First-principles data

According to rev-vdW-DF2, neutral V$_\text{Ru}$ in Y$_{3}$Ru$_{2}$Ni (P4/mmm) (24-site supercell) has a density of states within about 0.4 eV of the Fermi level of 0.526 states/eV per atom.
According to PBEsol, Hf5CuZn4 (P4/mmm) has a density of states within about 0.2 eV of the Fermi level of 0.683 states/eV per atom, a shear modulus (Hill average) of 44.08 GPa, a Young's modulus (Hill average) of 118.8 GPa, an elastic constant C11 of 158.8 GPa, an elastic constant C12 of 111.6 GPa and an elastic constant C13 of 117.5 GPa.
According to MACE-MPA-0 (machine-learned potential), RuPb$_{8}$ (P$\bar{6}$2m) has a formation energy of 0.11 eV/atom.
According to PBEsol, the (11$\bar{2}$0) BaAu$_{3}$Si surface (R3m) (13.5 Å thick film) (remark: doubtful: the cells may differ in a second way, such as a distortion that only some of them made, so their differences needn't come from the stated change) has a work function of 3.86 eV.
At the HSE06 level, WRhPt (Imm2) shows a density of states within about 0.2 eV of the Fermi level of 0.429 states/eV per atom and a mean Fermi velocity of 7.689 10⁵ m/s.
At the revTPSS level, Sb$_\text{Te}$ (site 3 of 6) in Mg$_{2}$BeCd$_{3}$Te$_{6}$ (P3m1) (16.7% Sb-doped) (remark: doubtful) shows a net spin moment of the cell of 0.120 μB and a largest spin moment on one atom of 0.045 μB.
At the WC level, the (10$\bar{1}$1) WPd$_{4}$ surface (R$\bar{3}$m) (7.1 Å thick film) (remark: doubtful: it includes the strain energy of another functional's geometry) shows a surface energy of 2.27 J/m2.
At the r²SCAN-L level, neutral V$_\text{S}$ (next to 4 Cd and 2 Mg) in Mg$_{2}$Cd$_{2}$S$_{3}$Te (Cmmm) (32-site supercell) (remark: doubtful: the average over energy may be far from the value at the Fermi level itself, and can even change the other way) shows a density of states within about 0.4 eV of the Fermi level of 0.035 states/eV per atom.
At the EAM (force field) level, TaAg$_{3}$Pt$_{5}$ (Imm2) shows an elastic Debye temperature of 209.7 K.
At the LDA level, Zr$_{4}$Ni$_{4}$LiAg (P4/m) (remark: doubtful: it includes the strain energy of another functional's geometry) shows a formation energy of -0.35 eV/atom.
At the HSE06 level, Sr$_\text{Ac}$ in NaLi$_{2}$AcP$_{2}$ (P$\bar{3}$m1) (11.1% Sr-doped) (remark: doubtful: differences from other cells or methods may come from unequal k-meshes, smearings or other settings) shows a calculated widest gap near the Fermi level of 1.480 eV.
At the HISS level, silver thioarsenate (Pmn2$_{1}$) shows a calculated smallest direct gap of 2.169 eV.
At the M06-HF level, Bi$_{2}$Te$_{3}$SeCl$_{8}$ (P1) shows a calculated band gap of 5.67 eV.
According to HSE06, neutral V$_\text{Zr}$ in Zr$_{2}$NbCN$_{2}$ (I4/mmm) (30-site supercell) has a density of states within about 0.4 eV of the Fermi level of 0.183 states/eV per atom.
At the r2SCAN level, the (100) NiAgCu$_{5}$ surface (I4mm) (3.9 Å thick film) shows a density of states within about 0.2 eV of the Fermi level of 0.396 states/eV per atom, a spin polarisation near the Fermi level of -14.20 % and a largest spin moment on one atom of 0.886 μB.
According to r2SCAN, Cd$_\text{In}$ in Pd$_{2}$InGa (P4/mmm) (1 of 8 replaced) has a substitution energy of -0.06 eV.
According to PBEsol, Ca$_{2}$YZn$_{3}$ (P4/mmm) has a bulk modulus of 45 GPa.
According to PET-OMat-S (machine-learned potential), Cu$_\text{Pt}$ in LaIrPtGa$_{2}$ (Cmme) (1 of 6 replaced) has a substitution energy of 1.49 eV.
At the HSE06 level, the (001) CsYbI$_{3}$ surface (Pnma) (8.3 Å thick film) (remark: 4f levels left out) shows an ionization potential of 6.93 eV.
At the HSE06+D3(BJ) level, InAlSe3 (Cmc21) shows a calculated band gap of 2.01 eV.
At the HISS level, the (010) MnFeB$_{2}$ surface (Amm2) (5.8 Å thick film) shows a density of states within about 0.2 eV of the Fermi level of 0.141 states/eV per atom, a spin polarisation near the Fermi level of 41.08 % and a largest spin moment on one atom of 3.844 μB.
At the optB88-vdW level, V substituting for W in WAl12 (Im-3) (1 in 4) (remark: doubtful) shows a density of states within about 0.4 eV of the Fermi level of 0.371 states/eV per atom.
At the PBEsol+U level, Se$_\text{Cl}$ in dicesium hexachloroplutonate (P$\bar{3}$m1) (1 of 18 replaced) (remark: doubtful) shows a calculated widest gap near the Fermi level of 0.567 eV and a calculated gap between filled and empty levels of 0.432 eV.
At the optB88-vdW level, Au substituting for Al (site 4 of 4) in Mo3Al8 (C2/m) (1 in 24) shows a density of states within about 0.4 eV of the Fermi level of 0.334 states/eV per atom.
At the PBEsol+D3(BJ) level, LuAlH6 (Fm-3m) shows a formation energy of -0.13 eV/atom.
According to PBEsol, Li$_\text{Co}$ (next to 3 B) in Cr23C6-type Co$_{23}$B$_{6}$ (1 of 23 replaced) has a substitution energy of 0.72 eV.
At the HSE06 level, neutral N$_\text{i}$ in Sr$_{2}$Mg$_{2}$SiGe (P4mm) (24-site supercell) shows a density of states within about 0.4 eV of the Fermi level of 0.211 states/eV per atom.
At the HSE03 level, the (11$\bar{2}$0) Co$_{3}$Ni surface (R$\bar{3}$m) (7.3 Å thick film) shows a calculated band gap of 0.00 eV.
According to HSEsol, Hf2TaMoSi2 (Pmc21) has a density of states within about 0.4 eV of the Fermi level of 0.210 states/eV per atom.
According to HSE06, the (110) Ta$_{2}$VW$_{3}$ surface (P4/mmm) (8.9 Å thick film) has a density of states within about 0.2 eV of the Fermi level of 0.705 states/eV per atom.
According to r2SCAN, the (0001) surface of TaSn2 (P6222) (7.4 Å film) has a density of states within about 0.2 eV of the Fermi level of 1.052 states/eV per atom.
At the HSE06 level, Pb$_\text{Sn}$ in Cu$_{2}$CdSnS$_{2}$Se$_{2}$ (C2) (1 of 4 replaced) shows a calculated gap between filled and empty levels of 0.688 eV.